Ti4Sn2N3 in P-3m1
functional: DFT (r2SCAN)
magnetic moment: 0.00 Bohr magnetons per atom

tetragonal Pd10InGaAs2 in P4/mmm
functional: DFT (r2SCAN)
magnetic moment: 0.00 Bohr magnetons per atom

orthorhombic La3InTe2 in Cmcm
functional: r2SCAN+rVV10
magnetic moment: 0.00 Bohr magnetons per atom

Zn2PdRe2TeO14 in P-31c
functional: r2SCAN+rVV10
magnetic moment: 0.00 Bohr magnetons per atom

orthorhombic ordered Ta0.5Nb0.5N in Imm2
functional: DFT (r2SCAN)
magnetic moment: 0.00 Bohr magnetons per atom

orthorhombic BaSiO3 in Pnma
functional: DFT (r2SCAN)
magnetic moment: 0.00 Bohr magnetons per atom

tetragonal CsSr3Nb4O13 in P4/mmm
functional: DFT (r2SCAN)
magnetic moment: 0.00 Bohr magnetons per atom

triclinic KMgAl3N4 in P-1
functional: hybrid DFT (HSE06)
magnetic moment: 0.00 Bohr magnetons per atom

Ca2Y3Ge3 in P63/mcm
functional: DFT-PBEsol
remark: the magnetic order is undecided
magnetic moment: 0.08 Bohr magnetons per atom

orthorhombic Na2Si5O11 in Cmc21
functional: DFT (r2SCAN)
magnetic moment: 0.00 Bohr magnetons per atom

triclinic BiGaHf2Ti4O16 in P-1
functional: r2SCAN+rVV10
magnetic moment: 0.00 Bohr magnetons per atom

monoclinic GdBi8Ge7SbTe19 in Cm
functional: r2SCAN+rVV10
remark: the magnetic order is undecided
magnetic moment: 0.19 Bohr magnetons per atom

rhombohedral RbK2Tl2In2I7 in R-3m
functional: hybrid DFT (HSE06)
magnetic moment: 0.00 Bohr magnetons per atom

rhombohedral BeB2O4 in R-3
functional: hybrid DFT (HSE06)
magnetic moment: 0.00 Bohr magnetons per atom

tetragonal MgIn2SnN4 in I-4
functional: r2SCAN+rVV10
magnetic moment: 0.00 Bohr magnetons per atom

orthorhombic K2Li2BaNiAs2S2 in Pmma
functional: r2SCANh
magnetic moment: 0.00 Bohr magnetons per atom

tetragonal Na2Sr(O2)2 in I-42d
functional: DFT (r2SCAN)
magnetic moment: 0.00 Bohr magnetons per atom

orthorhombic NiPt6Zn2 in Amm2
functional: DFT (r2SCAN)
remark: the magnetic order is undecided
magnetic moment: 0.00 Bohr magnetons per atom

monoclinic Ta2Se3 in P21/m
functional: DFT (r2SCAN)
magnetic moment: 0.00 Bohr magnetons per atom

MgTaNb2 in Cmme
functional: DFT (r2SCAN)
magnetic moment: 0.00 Bohr magnetons per atom

YCo2Si2 in I4/mmm
functional: DFT (r2SCAN)
magnetic moment: 0.00 Bohr magnetons per atom

hexagonal ZrTaN3 in P63cm
functional: DFT (r2SCAN)
magnetic moment: 0.00 Bohr magnetons per atom

trigonal LiBiSeI2 in P3m1
functional: r2SCAN+D4
magnetic moment: 0.00 Bohr magnetons per atom

monoclinic Ga20Sn4TeO40 in C2/m
functional: r2SCANh
magnetic moment: 0.00 Bohr magnetons per atom

orthorhombic Na2W2O7 in Pmma
functional: DFT (r2SCAN)
remark: the magnetic order is undecided
magnetic moment: 0.07 Bohr magnetons per atom

4H-InAs
functional: r2SCAN+rVV10
magnetic moment: 0.00 Bohr magnetons per atom

orthorhombic SmWN3 in Pna21
functional: DFT (r2SCAN)
remark: 4f moments left out
magnetic moment: 0.00 Bohr magnetons per atom

orthorhombic Y3Os in Pnma
functional: DFT (r2SCAN)
magnetic moment: 0.00 Bohr magnetons per atom

Mg2GeTe4 in Pnma
functional: r2SCAN+rVV10
magnetic moment: 0.00 Bohr magnetons per atom

tetragonal WIr8Tl in I4/mmm
functional: DFT (r2SCAN)
magnetic moment: 0.00 Bohr magnetons per atom

orthorhombic Fe5GeSi2 in Cmcm
functional: DFT (r2SCAN)
magnetic moment: 0.00 Bohr magnetons per atom

monoclinic Sc2Ti3C4 in C2/m
functional: DFT (r2SCAN)
remark: the magnetic order is undecided
magnetic moment: 0.05 Bohr magnetons per atom